DFT results

Compound  Space group  System  Functional  Remark  Energy relative to the P4/mmm structure [meV/atom]
ordered SrZr0.5Ti0.5O3  I4/m  -  MACE-MPA-0 (machine-learned potential)  -  -32.33
Ba2ZrTiO6  Pmm2  -  RPBE  -  0.00
ordered PbZr0.5Ti0.5O3  P4/mmm  optimization started from an orthorhombic Pmmm cell  LAK  -  0.00
InAu  Pm-3m  -  GGA-PBEsol  doubtful: it includes the strain energy of another functional's geometry  -4.91